Relaxed structures from a DFT study of a Ga vacancy near the interface of HfO2 on GaN(0001)

They can include metastable forms and reference structures, such as a clean host or a free molecule. Learned potentials proposed many of the starting structures, and made any amorphous part.

A periodic cell (Ga149H8Hf72N150O146, charge +4, net moment 1 μB), relaxed in HSE06:
525
Lattice="11.037 11.47 0 -11.92 11.47 0 0.3635 -0.1144 23.3649" pbc="T T T"
N 1.056 10.349 0.038
N -2.464 2.753 0.112
N -1.139 7.906 0.051
N -10.48 10.316 0.071
N -5.179 11.913 0.085
N 6.306 11.962 0.065
N -2.946 14.095 0.096
N -6.113 14.9 0.105
N 5.348 14.928 0.103
N 2.133 15.477 0.12
N -0.923 16.212 0.141
N 1.39 18.525 0.141
N -1.66 19.383 0.062
N 0.644 1.761 0.16
N -6.58 6.426 0.157
N 4.932 6.45 0.161
N 2.039 7.16 0.175
N -4.445 8.66 0.202
N 7.033 8.683 0.199
N -7.304 9.37 0.203
N 4.22 9.421 0.223
N 0.134 13.08 0.221
N 2.677 4.008 0.267
N -3.368 5.693 0.286
N -2.12 10.952 0.325
N 9.365 11.017 0.288
N -8.239 12.496 0.324
N -3.887 17.135 0.263
Ga 1.388 5.413 0.45
N 3.262 12.509 0.384
Ga 4.446 4.642 0.749
Ga -2.611 9.102 0.673
Ga -8.67 10.636 0.725
Ga 2.856 10.655 0.741
Ga 3.929 16.084 0.749
Ga 0.107 19.942 0.678
Ga -3.069 20.609 0.699
Ga -3.924 3.86 0.81
Ga -5.62 10.105 0.826
Ga -3.415 12.346 0.788
Ga 8.072 12.407 0.756
Ga -6.504 13.144 0.849
Ga -1.171 14.412 0.835
Ga -4.343 15.295 0.78
Ga 0.824 16.758 0.811
Ga -2.066 17.614 0.803
Ga -0.702 2.997 0.901
Ga -1.579 6.242 0.92
Ga -4.823 6.892 0.946
Ga 5.887 10.132 0.851
Ga -11.779 11.495 0.929
Ga 4.984 13.165 0.873
Ga 1.819 13.702 0.906
Ga 3.1 19.106 0.901
Ga 3.657 7.701 1.006
Ga -0.309 11.393 0.977
Ga -9.605 13.731 0.959
Ga -5.239 18.374 0.959
N -0.218 4.901 1.204
N -2.603 9.193 2.712
N -8.745 10.692 2.723
N 8.022 12.25 2.722
N 3.996 16.074 2.738
N 0.077 19.896 2.681
N -3.017 20.646 2.7
N -3.912 3.841 2.775
N 4.504 4.627 2.759
N -4.85 6.901 2.85
N -7.916 7.655 2.818
N -5.664 10.02 2.78
N 5.854 10.018 2.802
N 2.762 10.701 2.754
N -11.83 11.453 2.832
N -3.433 12.261 2.755
N -6.53 13.049 2.792
N 4.962 13.045 2.803
N 1.838 13.75 2.844
N -1.229 14.501 2.797
N -4.303 15.316 2.754
N 0.922 16.814 2.765
N -2.12 17.602 2.762
N -0.854 2.906 2.864
N -1.848 6.206 2.865
N 3.672 7.69 2.878
N -0.357 11.412 2.881
N -9.64 13.735 2.88
N -5.213 18.354 2.86
N 1.381 7.257 3.03
N 0.772 8.184 3.026
Ga -0.617 4.764 3.236
Ga -4.405 8.713 3.405
Ga 7.155 8.701 3.407
Ga -7.431 9.441 3.393
Ga 4.098 9.434 3.436
Ga -10.498 10.164 3.398
Ga 9.326 10.946 3.381
Ga -2.167 10.958 3.434
Ga -5.196 11.776 3.423
Ga 6.286 11.765 3.433
Ga -8.268 12.416 3.421
Ga 3.213 12.51 3.414
Ga -2.996 14.035 3.421
Ga 8.406 13.981 3.45
Ga -6.038 14.825 3.41
Ga 5.341 14.834 3.411
Ga 2.251 15.56 3.417
Ga -0.828 16.309 3.415
Ga -3.867 17.096 3.434
Ga 4.415 17.838 3.434
Ga 1.343 18.605 3.395
Ga -1.688 19.397 3.366
Ga 0.503 1.737 3.511
Ga 3.012 3.847 3.542
Ga -3.577 5.601 3.482
Ga 4.912 6.414 3.47
Ga 0.072 13.274 3.469
Ga -1.621 7.882 3.598
Ga 1.097 10.442 3.559
N -0.354 4.851 5.237
N -7.426 9.425 5.346
N 9.339 10.954 5.343
N -1.696 19.378 5.338
N 0.517 1.772 5.427
N -2.585 2.55 5.395
N 2.737 4.077 5.383
N -3.471 5.613 5.412
N -6.565 6.376 5.374
N 4.947 6.379 5.411
N -1.269 7.927 5.434
N -4.337 8.671 5.359
N 7.149 8.676 5.367
N 4.073 9.45 5.394
N -10.518 10.181 5.355
N 0.97 10.195 5.421
N -2.143 10.948 5.379
N -5.205 11.729 5.362
N 6.278 11.739 5.373
N -8.298 12.474 5.359
N 3.17 12.478 5.362
N 0.064 13.246 5.403
N -3.008 14.017 5.378
N -6.098 14.801 5.358
N 5.364 14.802 5.357
N 2.267 15.552 5.369
N -0.821 16.307 5.374
N -3.887 17.082 5.384
N 1.373 18.601 5.354
N 1.84 7.145 5.686
Ga 2.287 2.25 6.018
Ga -0.811 3.062 5.999
Ga 4.53 4.614 6.038
Ga 1.367 5.302 6.007
Ga -1.687 6.089 6.021
Ga -4.81 6.897 6.027
Ga 6.72 6.9 6.024
Ga 3.673 7.677 6.037
Ga 8.908 9.174 6.015
Ga -5.675 9.944 5.998
Ga 5.844 9.952 6.018
Ga -8.754 10.681 5.993
Ga 11.098 11.439 6.003
Ga -0.397 11.484 6.043
Ga -3.455 12.24 6.024
Ga 8.035 12.22 6.026
Ga -6.528 13.001 5.98
Ga 4.945 13.001 5.982
Ga 1.844 13.76 5.992
Ga -1.252 14.539 6.042
Ga -4.322 15.302 6.011
Ga 7.124 15.286 6.021
Ga 4.033 16.064 5.997
Ga 0.938 16.823 6.009
Ga -2.125 17.601 6.013
Ga 3.137 19.117 5.993
Ga 0.056 19.871 6.004
Ga 0.476 8.45 6.09
Ga -2.622 9.209 6.088
Ga 2.772 10.707 6.053
N 2.292 2.279 7.938
N -5.672 9.921 7.939
N -8.759 10.685 7.931
N 11.098 11.462 7.946
N -6.526 12.978 7.91
N 4.947 12.973 7.914
N 1.841 13.747 7.93
N 4.05 16.053 7.932
N 3.138 19.106 7.947
N -0.799 3.069 7.975
N 4.499 4.586 7.957
N 1.383 5.331 7.967
N -1.687 6.106 7.967
N -4.8 6.89 7.973
N 6.689 6.89 7.982
N 3.6 7.643 7.996
N 0.484 8.406 8.015
N -2.59 9.172 8.011
N 8.898 9.169 7.973
N 5.816 9.925 7.964
N 2.725 10.69 7.977
N -0.38 11.467 7.973
N -3.445 12.206 7.969
N 8.034 12.203 7.97
N -1.245 14.528 8.008
N -4.328 15.283 7.956
N 7.146 15.278 7.956
N 0.939 16.813 7.97
N -2.139 17.586 7.972
N 0.046 19.864 7.959
Ga -8.288 12.47 8.534
Ga -6.101 14.753 8.548
Ga 5.365 14.754 8.534
Ga 2.287 15.531 8.539
Ga 0.532 1.759 8.585
Ga 2.741 4.055 8.562
Ga -3.477 5.603 8.579
Ga 4.928 6.369 8.626
Ga 1.833 7.127 8.617
Ga -4.363 8.672 8.649
Ga -7.434 9.413 8.582
Ga 4.064 9.427 8.627
Ga 0.949 10.207 8.601
Ga 9.357 10.934 8.64
Ga -5.222 11.693 8.579
Ga 6.258 11.699 8.596
Ga 3.185 12.492 8.555
Ga 0.096 13.241 8.61
Ga -3.023 13.989 8.591
Ga 8.46 13.984 8.574
Ga -0.826 16.332 8.637
Ga -3.908 17.08 8.596
Ga 4.46 17.836 8.589
Ga 1.376 18.602 8.592
Ga -1.722 19.364 8.64
Ga 0.5 21.656 8.551
Ga -0.378 4.848 8.653
Ga -1.289 7.888 8.666
Ga 7.139 8.674 8.652
Ga -2.124 10.947 8.665
N -8.268 12.47 10.448
N 2.767 4.035 10.49
N -3.497 5.587 10.519
N -7.448 9.41 10.531
N 0.937 10.199 10.52
N -5.213 11.665 10.514
N 6.26 11.675 10.536
N 3.201 12.487 10.471
N 8.458 13.953 10.541
N -6.107 14.727 10.467
N 5.375 14.728 10.451
N 2.319 15.508 10.47
N -3.943 17.061 10.541
N 4.435 17.827 10.548
N 0.493 21.659 10.479
N 0.566 1.761 10.557
N -0.367 4.854 10.649
N 4.884 6.355 10.584
N 1.801 7.114 10.593
N -1.29 7.881 10.612
N -4.363 8.675 10.59
N 7.117 8.675 10.606
N 4.035 9.421 10.574
N -2.098 10.936 10.614
N 9.378 10.934 10.599
N 0.122 13.238 10.579
N -3.03 13.957 10.559
N -0.823 16.331 10.643
N 1.353 18.586 10.569
N -1.736 19.353 10.597
Ga 7.111 15.252 11.035
Ga 2.376 2.255 11.107
Ga -0.804 3.024 11.063
Ga 4.528 4.528 11.139
Ga 1.476 5.277 11.147
Ga -4.813 6.888 11.132
Ga 0.472 8.446 11.131
Ga -8.774 10.707 11.05
Ga 2.711 10.725 11.089
Ga -6.514 12.956 11.139
Ga 1.927 13.747 11.127
Ga -1.249 14.507 11.072
Ga -4.374 15.261 11.057
Ga 4.082 16 11.095
Ga 1.019 16.75 11.107
Ga 0.025 19.913 11.103
Ga 6.672 6.892 11.174
Ga 3.568 7.657 11.204
Ga -5.712 9.936 11.248
Ga 11.14 11.437 11.23
Ga -3.48 12.141 11.16
Ga 8.003 12.138 11.162
Ga 4.959 12.97 11.159
Ga 3.115 19.121 11.172
Ga -1.778 6.116 11.285
Ga -2.604 9.159 11.348
Ga 8.883 9.16 11.347
Ga 5.779 9.944 11.286
Ga -0.342 11.452 11.262
Ga -2.222 17.597 11.297
O -8.995 10.994 12.832
O -0.888 2.768 12.909
H -2.636 9.252 12.903
H 8.864 9.258 12.902
O 2.481 11.035 12.864
O -6.51 12.705 12.937
O -1.332 14.268 12.922
O -4.428 15.143 12.923
O 7.065 15.12 12.901
O 4.344 15.672 12.916
O 1.586 16.714 12.923
O 2.081 5.267 12.954
O -2.242 6.223 13.045
O -5.088 6.864 12.969
O 6.389 6.854 13.017
O 0.638 8.613 13.003
O 4.922 12.744 12.956
O -9.403 13.79 12.992
O 2.044 13.873 13.023
O -7.124 15.687 12.966
O 0.178 20.068 12.978
O 3.391 7.852 13.09
O -5.845 9.907 13.104
O 5.654 9.917 13.147
O -11.588 11.506 13.107
O -0.123 11.54 13.133
O -3.613 12.072 13.079
O 7.858 12.06 13.091
O -2.679 17.718 13.069
O 2.924 19.309 13.056
Hf 0.689 1.887 13.925
Hf 1.536 7.032 13.907
Hf -3.115 13.932 13.874
Hf 8.367 13.919 13.885
Hf 1.06 18.476 13.874
Hf -5.066 5.064 14.048
Hf 0.237 13.386 13.976
Hf -7.977 12.241 14.094
Hf -5.489 16.545 14.125
Hf -6.371 7.988 14.152
Hf 5.12 8.008 14.211
Hf 3.481 12.281 14.15
Hf -10.257 10.155 14.305
Hf 1.22 10.195 14.333
Hf 2.87 15.777 14.291
Hf 3.351 4.331 14.359
Hf -4.619 11.03 14.558
Hf 6.883 11.049 14.61
O 4.236 17.468 14.586
O -0.054 5.969 14.659
O 4.698 6.019 14.662
O -0.514 17.432 14.68
O -4.7 8.972 14.95
O -2.512 4.072 15.028
Hf -2.075 6.168 14.975
O 6.798 8.981 14.997
O -3.001 15.56 15.039
Hf -2.523 17.656 15.004
O 1.471 3.388 15.09
O -8.395 10.409 15.106
O 3.087 10.434 15.148
O 1.437 12.272 15.147
O -10.042 12.263 15.158
O 1.014 14.849 15.213
O -0.995 1.798 15.345
O -1.496 13.29 15.345
O 2.403 5.892 15.444
O -7.892 13.925 15.396
O 3.524 13.985 15.426
O 1.943 17.327 15.401
O -4.073 6.277 15.542
O 1.434 8.275 15.497
O -6.341 11.787 15.513
O 5.138 11.842 15.529
O -4.205 13.182 15.502
O 7.335 13.175 15.537
O 0.993 19.72 15.455
O -4.518 17.733 15.607
O 5.574 15.526 15.74
O -0.164 10.158 15.792
O -5.992 15.554 15.845
O -0.568 21.631 15.804
O -2.977 10.693 15.854
O 8.55 10.703 15.886
O -7.212 8.317 16.085
O 4.225 8.345 16.135
O -1.815 7.91 16.222
O -2.246 19.406 16.217
Hf 0.671 4.874 16.262
Hf 0.213 16.4 16.322
Hf -3.685 8.801 16.626
Hf 7.821 8.83 16.676
Hf -1.258 11.623 16.653
Hf 10.262 11.636 16.661
Hf -5.872 13.634 16.658
Hf 5.538 13.665 16.684
O -1.564 5.258 16.804
Hf -7.296 10.309 16.797
Hf 4.184 10.374 16.834
O -1.975 16.729 16.841
Hf -2.184 3.08 16.885
Hf -9.375 13.524 16.861
Hf -2.589 14.595 16.873
Hf 2.923 7.087 17.044
Hf 2.053 13.649 16.974
Hf 2.498 18.549 16.965
Hf -0.016 8.546 17.134
O -5.266 10.107 17.136
O 6.21 10.138 17.139
O 2.418 4.132 17.233
Hf -0.455 20.036 17.151
O 4.145 17.244 17.27
Hf -4.872 5.416 17.356
O 0.743 6.506 17.43
O 1.908 15.769 17.39
O 4.5 5.851 17.453
O 0.361 12.684 17.525
Hf -5.343 16.899 17.461
O 0.294 18.06 17.466
O -0.2 3.634 17.608
O -8.395 11.848 17.639
O -4.411 14.893 17.569
O 7.038 14.897 17.582
O -0.612 15.091 17.641
O 0.883 1.273 17.66
O 3.059 11.947 17.662
O 1.629 20.34 17.833
O -4.682 7.458 17.851
O 6.862 7.471 17.914
O 1.975 8.796 17.956
O -2.144 12.899 18.013
O 9.35 12.871 18.012
O 3.951 14.277 18.052
O -0.889 10.158 18.16
O -7.738 14.095 18.242
O -1.295 21.659 18.182
O 5.584 12.345 18.346
O -5.798 12.374 18.333
O -3.312 9.475 18.647
Hf -1.163 5.56 18.747
O 8.169 9.558 18.662
Hf 3.653 4.526 18.83
O -3.1 5.818 18.792
O 4.358 9.752 18.82
Hf 3.327 16.16 18.782
O -3.585 17.208 18.837
O -7.082 9.903 18.852
Hf -1.616 17.038 18.852
O 2.632 18.177 19.046
O -0.832 7.556 19.093
Hf -5.088 10.531 19.131
O -1.51 19.061 19.093
Hf 0.023 2.345 19.216
Hf 6.319 10.522 19.153
Hf -0.417 13.711 19.171
O -6.179 16.142 19.226
O 5.382 16.302 19.231
O 2.818 6.553 19.275
O 1.74 14.106 19.358
O -1.599 3.648 19.529
O 1.785 3.465 19.605
Hf -7.58 12.392 19.582
Hf 3.768 12.623 19.575
Hf -3.759 7.541 19.686
Hf -8.601 8.848 19.67
O -1.867 15.154 19.679
Hf -4.055 19.033 19.722
Hf 2.79 8.989 19.768
Hf -1.853 10.411 19.913
Hf 9.614 10.498 19.91
O -0.108 0.619 20.326
O -9.079 10.657 20.348
O 2.239 10.784 20.268
O -0.596 12.009 20.279
O -5.125 8.885 20.425
O 6.426 8.9 20.441
O -3.554 11.564 20.384
O 7.833 11.612 20.395
O -6.158 11.436 20.745
O 5.149 11.473 20.706
O 4.95 13.946 20.707
O 0.917 16.55 20.736
O -6.393 13.857 20.761
O 0.903 19.349 20.822
O -2.485 8.611 20.895
O 3.806 4.618 20.997
O 3.44 16.174 20.959
O -2.887 20.219 20.96
O -1.402 5.778 21.058
O -7.494 7.872 21.135
O -9.109 12.978 21.069
Hf -5.771 15.762 21.121
Hf 5.579 15.849 21.138
O -1.879 17.352 21.069
O -5.108 17.893 21.149
O -0.75 21.325 21.138
O -4.658 6.412 21.203
Hf -0.711 7.73 21.166
O 1.346 7.962 21.156
O 3.996 8.027 21.156
O -0.384 9.824 21.247
O 7.336 14.736 21.206
Hf -1.104 19.288 21.243
Hf 2.807 6.402 21.347
O -0.241 14.268 21.294
O -3.993 14.818 21.263
O -0.019 2.957 21.366
Hf 6.515 12.724 21.436
O 2.452 12.914 21.407
Hf 2.153 17.898 21.444
Hf -1.779 3.838 21.515
Hf -10.47 11.35 21.518
Hf -4.802 12.744 21.467
Hf 1.687 14.8 21.454
Hf 1.986 3.295 21.618
Hf 0.923 11.495 21.576
Hf -1.917 15.374 21.688
O 1.278 5.227 21.893
Hf -5.74 8.022 22.096
Hf 5.791 8.04 22.1
H 9.806 10.9 22.641
H -3.65 17.24 22.637
H -3.127 5.837 22.669
H -1.653 10.847 22.68
H -7.917 12.504 22.677
H 3.537 12.489 22.733
Ga 1.109 8.386 23.238
